crystal	space group	functional	d_min (interlayer, atom to atom) [Å]
BaSr3Pd	Cmc2_1, orthorhombic	r²SCAN+rVV10	4.42